Calculations on NaAgPuBr6 in P-31c with r²SCAN+U yield a volume of 31.2 Å³/atom.
Calculations on FeSc<sub>2</sub> in I4/mmm with DFT (r2SCAN) yield a shear modulus of 43.8 GPa, a Young's modulus of 109 GPa, a Poisson ratio of 0.24, a density of 4.34 g/cm³, a hydrostatic bulk modulus of 67.7 GPa and a universal anisotropy index of 0.89.
Calculations on Au<sub>4</sub>Ga<sub>2</sub>Mg<sub>3</sub> in C2/m with DFT (r2SCAN) yield a unscreened plasma energy of free electrons of 6.78 eV, a least unscreened plasma energy over polarisations of 6.61 eV, a lowest plasmon of 9.87 eV, a plasmonic quality −ε1/ε2 at 633 nm of 0.86, a sunlight absorbed by an opaque piece of 25 % and a daylight through a 10 nm film of 21 %.
With r²SCAN+U, we obtain for HoNaNiO<sub>6</sub>W in P2<sub>1</sub> an electron mass (along b) of 4.2 m_e and an electron mass (at 20° from [101]) of 41 m_e.
With r²SCAN+rVV10 shifted to the HSE06 gap, we obtain for C<sub>5</sub>H<sub>5</sub>AuClNO in P-1 an onset of direct absorption at 1 per μm of 3.04 eV, a calculated onset above band gap of 0.14 eV, an onset of direct absorption at 10 per μm of 3.10 eV, a direct absorption at 589 nm of 0.00 per μm and an efficiency of an ideal solar cell 0.5 μm thick by direct absorption of 4.2 %.
With DFT (r2SCAN), we obtain for Sc5Ru in C2/m a net moment of 0.00 μB/atom.
With r²SCAN+rVV10, we obtain for PtS<sub>8</sub>Ti<sub>3</sub> in R-3m a distance to the next valence band of 0.00 eV.
With r²SCAN+rVV10, we obtain for Cl<sub>12</sub>CoLa<sub>7</sub> in R-3 an electron mass (in the ab plane) of 18 m_e and an electron mass (along c) of 7.1 m_e.
Calculations on ClLi<sub>2</sub>RbTe in I4mm with hybrid DFT (HSE06) yield a calculated least direct gap of 3.23 eV, a calculated band gap with spin-orbit coupling of 2.95 eV and a calculated least direct gap with spin-orbit coupling of 2.98 eV.
Calculations on YMnPaO6 in P312 with r²SCAN+U yield an electron density of states mass of 13 m_e, an effective density of conduction states at 300 K of 1.2e+21 per cm³, a distance to the next conduction band of its spin of 0.00 eV, a hole mass of 1.4 m_e, a hole density of states mass of 1.3 m_e and an effective density of valence states at 300 K of 3.8e+19 per cm³.
Calculations on Ca<sub>2</sub>Ge<sub>7</sub>O<sub>16</sub> in P-4b2 with DFT (r2SCAN) yield an electrons per atom (filled shells, Ge 4s) of 0.6, a band centre from the valence band top (filled shells, Ge 4s) of -7.38 eV, an electrons per atom (filled shells, Ge 4p) of 1.0, a band centre from the valence band top (filled shells, Ge 4p) of -4.20 eV, an electrons per atom (filled shells, O 2p) of 5.1 and a band centre from the valence band top (filled shells, O 2p) of -2.33 eV.
Calculations on Ba<sub>2</sub>In<sub>2</sub>Zn in C2/m with DFT (r2SCAN) yield an elastic constant (C46) of -0.5 GPa.
Calculations on AgCu<sub>2</sub>S<sub>4</sub>Sb in I-42m with DFT (r2SCAN) yield a wavelength (dip in reflectance) of 500 nm and a reflectance (dip in reflectance) of 23 %.
With DFT (r2SCAN), we obtain for Ba<sub>3</sub>Ge<sub>2</sub>O<sub>8</sub>Sn in P-3m1 an electrons per atom (filled shells, Ba 5p) of 5.9, a band centre from the valence band top (filled shells, Ba 5p) of -12.46 eV, an electrons per atom (filled shells, Sn 5s) of 1.7, a band centre from the valence band top (filled shells, Sn 5s) of -4.04 eV, an electrons per atom (filled shells, Sn 5p) of 1.0 and a band centre from the valence band top (filled shells, Sn 5p) of -5.00 eV.
With DFT (r2SCAN), we obtain for La2PdPtAl2 in Pmc21 a mean Bader basin volume (La) of 22.1 Å³, a mean Bader basin volume (Pd) of 28.2 Å³, a mean Bader basin volume (Pt) of 32.7 Å³ and a mean Bader basin volume (Al) of 13.1 Å³.
Calculations on ErAl3(BO3)4 in R32 with DFT (r2SCAN) yield a distance to the next valence band of 0.00 eV.